Computed values

- trigonal Ag1 Au1 F6 (P-3, #147): DFT-PBEsol calculated band gap 0.0 eV
- trigonal Al1 F6 In1 Pb1 (P312, #149): DFT-r2SCAN (remark: doubtful: the cell is unstable against strain in DFT) elastic constant C11 64.00 GPa, elastic constant C12 74.25 GPa, elastic constant C13 19.29 GPa, elastic constant C33 19.41 GPa, elastic constant C44 7.22 GPa
- cubic Ir1 Ni1 Ti6 (Pm-3, #200): SevenNet-l3i5 (machine-learned potential) lowest optical phonon at the zone centre (negative if imaginary) 103.8 cm⁻¹
- hexagonal C1 Co3 Cu1 La1 (P6/mmm, #191): MACE-MPA-0 (machine-learned potential) lowest optical phonon at the zone centre (negative if imaginary) 48.06 cm⁻¹
- orthorhombic ordered Zr<sub>2</sub>Al<sub>0.5</sub>In<sub>0.5</sub> (Pmmn, #59): PET-OMat-S (machine-learned potential) volume 22 Å³/atom
- rhombohedral Cd1 F6 Ni1 (R-3, #148), +1% [0001] uniaxial strain: DFT-PBEsol calculated smallest direct gap 1.340 eV
- rhombohedral Fe3 Ni1 (R-3m, #166): DFT-PBEsol volume 11 Å³/atom
- tetragonal Co2 Cu1 Ru2 (I4mm, #107): DFT-r2SCAN (remark: doubtful) energy of formation 0.3 eV/atom
- monoclinic Ga1 In3 Se1 Te3 (Cm, #8), -1.5% [010] uniaxial strain: DFT-r2SCAN lattice constant a 14.35 Å, lattice constant b 4.241 Å, lattice constant c 7.451 Å, density 6.531 g/cm³, mean distance to the nearest neighbour 2.957 Å, shortest distance from Se to its first shell of neighbours 2.882 Å
- hexagonal Co3 Ir3 W2 (P-6m2, #187), (11-20)-plane biaxial strain: -1.5%: DFT-PBEsol calculated band gap 0.0 eV
- trigonal Al3 As2 Sb1 (P-3m1, #164): PET-OMAD-S (machine-learned potential) shear modulus (Hill average) 35.26 GPa, Young's modulus (Hill average) 91.09 GPa, elastic constant C11 123.7 GPa, elastic constant C12 48.77 GPa, elastic constant C13 48.92 GPa, elastic constant C33 115.9 GPa
- hexagonal Al6 Fe1 Ga2 (P-62m, #189): DFT-HSE06 (remark: without LO-TO splitting) top optical phonon 324 cm-1
- Co2Ge (P-62m): DFT-r2SCAN density of states within about 0.2 eV of the Fermi level 0.883 states/eV per atom, spin polarisation near the Fermi level -72.71 %, largest spin moment on one atom 1.394 μB
- monoclinic Al4 As3 Ga2 P3 (Pm, #6), (001)-plane biaxial strain: -0.5%: DFT-r2SCAN lattice constant a 6.786 Å, lattice constant b 3.918 Å, lattice constant c 9.670 Å, density 3.649 g/cm³, mean distance to the nearest neighbour 2.383 Å, shortest distance from Al to its first shell of neighbours 2.363 Å
- tetragonal Al4 Cu5 Ta1 (P4/mmm, #123): DFT-r2SCAN volume 13 Å³/atom
- CoNi7Si2Ge2 (Pm): vdW-DF2 calculated band gap 0.0 eV
- K2BaSiSe4 (I-42m): DFT (LDA) hole mass (harmonic mean over directions) 1.028 m_e
- orthorhombic ordered Ti<sub>0.25</sub>Zr<sub>0.75</sub>Rh (Pmmm, #47): DFT-PBEsol density of states within about 0.2 eV of the Fermi level 0.936 states/eV per atom
- hexagonal Cu1 La3 S7 Ti1 (P6<sub>3</sub>, #173): SevenNet-0 (machine-learned potential) volume 23 Å³/atom
- PtVMoSe6 (Cm): PBEsol+DMFT largest lasting moment of a d shell in the paramagnet 0.218 μB, largest instantaneous moment of a d shell 1.823 μB, mass enhancement of the quasiparticles 1.149
- cubic Ga1 Lu1 O3 (Pm-3m, #221): WC volume 11 Å³/atom
- tetragonal C1 Ge6 Si3 (I-4m2, #119): DFT-PBEsol energy of formation 0.3 eV/atom
- orthorhombic Nb1 P1 V2 (Cmcm, #63), (001)-plane biaxial strain: -1%: DFT-r2SCAN lattice constant a 3.268 Å, lattice constant b 9.133 Å, lattice constant c 7.413 Å, density 6.778 g/cm³, mean distance to the nearest neighbour 2.406 Å, shortest distance from V to its first shell of neighbours 2.357 Å
- Cu2ZnZrSSe3 (P1): DFT-PBEsol mean electron mass 0.57 m_e